DFT results

SrTiTeO6 (#149)
functional: r²SCAN
average volume per atom: 13.9 Å3/atom